First-principles data

Co5 Mo1 Ti6 (space group Immm, orthorhombic) by DFT-r2SCAN -> ΔEf -0.37 eV atom⁻¹
ScTi2In3 (space group Cmmm) by DFT-PBEsol -> ΔEf -0.29 eV atom⁻¹
C18H10Cl2P2O4 (space group P2_1/c, monoclinic) by HSE06+D3(BJ) -> ΔEf -0.12 eV atom⁻¹
Fe2 Ni2 Pd1 Pt2 (space group C2/m, monoclinic) by DFT-r2SCAN (remark: doubtful: it includes the strain energy of another functional's geometry) -> ΔEf -0.17 eV atom⁻¹
Al7 As6 P1 (space group R3m, rhombohedral) by PET-MAD-S 1.6 (machine-learned potential) -> ΔEf -0.63 eV atom⁻¹
HgSbTe2 (space group Amm2) by PET-MAD-S 1.6 (machine-learned potential) -> ΔEf -0.03 eV atom⁻¹
Sc2MnCdC (space group P4/mmm) by PET-OMat-S (machine-learned potential) (remark: not the ground state) -> ΔEf -0.39 eV atom⁻¹
Ag1 Au1 Cd1 S4 Si1 (space group I-4, tetragonal) by AM05 (remark: doubtful: it includes the strain energy of another functional's geometry) -> ΔEf -0.33 eV atom⁻¹
As5 B1 Ga2 In2 (space group R3m, rhombohedral) by MS0 (remark: doubtful: it includes the strain energy of another functional's geometry) -> ΔEf -0.07 eV atom⁻¹
TaRu2Co (space group Pmm2) by optB88-vdW (remark: doubtful: it includes the strain energy of another functional's geometry) -> ΔEf -0.21 eV atom⁻¹
Mg5 Y1 (space group Cmmm, orthorhombic) by MACE-MPA-0 (machine-learned potential) -> ΔEf -0.05 eV atom⁻¹
C1 Ge1 Si1 (space group I4_1md, tetragonal) by DFT-PBEsol -> ΔEf 0.40 eV atom⁻¹